Computed values

Formula  Symmetry  Case  Functional  Remark  Result  measured
ScCuGa2  P4/mmm  Nb substituting for Sc, 1 in 8  BEEF-vdW  -  density of states within about 0.4 eV of the Fermi level 0.472 states/eV per atom  -
C15 TaV2  Fd-3m  Sb substituting for V, 1 in 16  GGA-PBEsol  -  substitution energy -0.55 eV  -
MnCoSb  Fm-3m  -  MVS  -  density of states within about 0.4 eV of the Fermi level 0.452 states/eV per atom; spin polarisation near the Fermi level 16.22 %; largest spin moment on one atom 3.786 μB  -
Ti6CO2  Pnnm  -  r²SCAN  -  calculated band gap 0.00 eV  -
Hf2PdNi9  P4/mmm  neutral vacant nickel site (VNi) (site 3 of 4), 48-atom supercell  GGA-PBEsol  -  density of states within about 0.4 eV of the Fermi level 1.110 states/eV per atom; spin polarisation near the Fermi level -9.93 %; net spin moment of the cell 2.654 μB; largest spin moment on one atom 0.232 μB  -
ScInO3  R-3  chlorine replacing oxygen (ClO), x_Cl = 16.7%  DFT-LDA  doubtful  net spin moment of the cell 0.081 μB; largest spin moment on one atom 0.034 μB  -
VFeCoGa  F-43m  germanium replacing gallium (Ge_{Ga}), x_Ge = 25%  r²SCAN  doubtful  lattice constant a 5.713 Å; mean distance from the doped site to its 8 nearest neighbours 2.465 Å; change in volume per atom 0.337 %  -
Ca4Rh4In15Sn  Amm2  -  HSE  -  density of states within about 0.4 eV of the Fermi level 0.187 states/eV per atom  -
Li4AgCu  Amm2  -  r²SCAN  -  calculated band gap 0.00 eV  -
RuCoCu  P-3m1  (10-10) surface, 6.7 Å film  HSE  doubtful: the run may have ended in a false, metastable or unconverged electronic or spin state  net moment 0.93 μB per atom  -
Y5NiSe4  I4/m  (001) slab, 11.4 Å thick  GGA-PBEsol  -  surface energy 0.70 J/m²  -
Sc2PdCu2  P4/mbm  (100) slab, 13.7 Å thick  r²SCAN  -  surface energy 1.41 J/m²  -
Mg2GeSi2O8  C2/m  -  SevenNet-l3i5 (machine-learned potential)  -  energy of formation -2.43 eV per atom  -
VCrPd14  P4/mmm  neutral vacant palladium site (Va_{Pd}) (site 4 of 5), 32-atom supercell  GGA-PBEsol  doubtful  net spin moment of the cell 4.017 μB  -
Al7P2AsSb4  R3m  Si substituting for Sb (site 1 of 4), 1 in 16  DFT-LDA  doubtful: it includes the strain energy of another functional's geometry  substitution energy 0.88 eV  -
NiTeS2  R-3m  neutral S vacancy, 28-atom cell, from the pure elements  DFT-LDA  doubtful: it includes the strain energy of another functional's geometry  defect formation energy 1.13 eV  -
La3Au2As4  -  film with its surfaces parallel to the (010) planes, slab thickness of about 8 Å, surface indexed in the ordered cell  r²SCAN  -  density of states within about 0.2 eV of the Fermi level 0.276 states/eV per atom  -
AlSI  Pmn21  -  r2SCAN+D3(BJ)  -  bulk modulus 18 GPa  -
Sr2Ir3PtGa4  P-4m2  Li substituting for Ga (site 1 of 3), 1 in 16  MACE-MPA-0 (machine-learned potential)  -  substitution energy 0.95 eV  -
Ga2B4As3Sb3  P3m1  neutral As-on-B antisite (site 2 of 4), 36-atom cell  LMBJ  doubtful  net spin moment of the cell 0.361 μB; largest spin moment on one atom 0.018 μB  -
Hf2Pt9Sb  P4/mmm  neutral Pt vacancy (site 2 of 4), 24-atom cell  GGA-PBEsol  -  density of states within about 0.4 eV of the Fermi level 0.416 states/eV per atom  -
Ti2MnSe4S2  C2/m  -  PBEsol+DMFT  -  calculated band gap 0.00 eV  -
LiSbSe2  I41/amd  -  MACE-MPA-0 (machine-learned potential)  -  volume 23.3 Å³ per atom  -
Ag2CdSnS4  Pmn21  Pb substituting for Ag, 1 in 8  HSE  -  substitution energy 1.07 eV  -
Ti6CSb2  Fm-3m  (111) slab, 9.6 Å thick  HSE  doubtful: it includes the strain energy of another functional's geometry  surface energy 1.48 J/m²  -
Mg3YSc3  -  (0001) film, about 13 Å thick (on the ordered crystal's own axes), with In for the outermost Mg  mBEEF  -  work function 3.72 eV  -
Ti2Al  P63/mmc  (10-10) slab, 15.6 Å thick  HSE  -  work function 3.98 eV  -
α-PbO2-type germanium dioxide  -  -  v2-sregTM  -  calculated widest gap near the Fermi level 2.542 eV; calculated gap between filled and empty levels 2.542 eV  GeO2 (amorphous): optical gap 5.63 eV
InGa3P4  Pm-3m  -  TPSS  doubtful: it includes the strain energy of another functional's geometry  energy of formation 0.01 eV per atom  -
HfSeHBr  R3m  -  r2SCAN+D3(BJ)  -  lattice constant a 3.560 Å; lattice constant c 20.46 Å; density 7.505 g/cm³; mean distance to the nearest neighbour 2.382 Å; mean spacing of the layers 6.820 Å  -
ferric arsenate  P-1  -  PBEsol+DMFT  -  largest lasting moment of a d shell in the paramagnet 4.705 μB; largest instantaneous moment of a d shell 4.733 μB  -
Ca2Rh2Sb  C2/c  (100) slab, 9.6 Å thick  optPBE-vdW  doubtful: it includes the strain energy of another functional's geometry  surface energy 1.17 J/m²  -